* Ru substitution for Cu at the (112)[1-10] symmetric tilt GB in CuAl2 (θ phase), most favorable segregation site, 1 solute per 0.83 nm²: r2SCAN meta-GGA shortest Ru-Al distance from the solute 2.46 Å, shortest Ru-Cu distance from the solute 2.60 Å, Voronoi volume of the Ru solute 12.4 Å³